{"compound": "ZnCu6Ni", "space_group": "P4/mmm", "system": "Ag_Cu defect (site 1 of 2), 1 in every 24 substituted", "method": "PBEsol", "substitution energy [eV]": 0.48}